First-principles data

Q: What does r2SCAN meta-GGA give for Cd_{Sn} (9-fold site) in Ba3In2Sn3 (space group Cmcm) (16.7% Cd)?
A: The a-axis length is 4.953 Å, the b is 13.30 Å, the unit-cell parameter c is 17.11 Å, the avg. dopant–NN distance (2 neighbors) is 3.087 Å and the volumetric strain based on volume per atom is 0.439 %.